{"formula": "HfZrZnIn", "sg": "I4/mmm, #139", "xc": "DFT (LDA)", "electronic DOS in a window of about ±0.4 eV centered on the Fermi energy [states/eV per atom]": 0.813}